Simulation summary

hydroxylated α-cristobalite SiO$_2$(101) (single silanols, 4.9 OH/nm²), reaction O-BF2* + H2O → O-BF(OH)* + HF (co-reactant's ligand exchange; following O-H* + BF3 → O-BF2* + HF; the grafted B is bonded to one O of the surface), 1.63 nm² cell; transition-state theory on HSE06-D3(BJ)//r2SCAN+rVV10 with a CCSD(T) cluster correction (remark: r2SCAN+rVV10 missed its lab check on barriers; the products lie above the transition state); log10 of the rate of crossing the barrier in s⁻¹ (from the gas at 1 Torr, per free site, 100 °C) 0.0; log10 of the rate of crossing the barrier in s⁻¹ (from the gas at 1 Torr, per free site, 200 °C) 0.1; log10 of the rate of crossing the barrier in s⁻¹ (from the gas at 1 Torr, per free site, 300 °C) 0.1; log10 of the rate of crossing the barrier in s⁻¹ (from the gas at 1 Torr, per free site, 400 °C) 0.2; log10 of the rate constant of crossing the barrier in s⁻¹ (from the adsorbed state, 100 °C) 1.7; log10 of the rate constant of crossing the barrier in s⁻¹ (from the adsorbed state, 200 °C) 4.0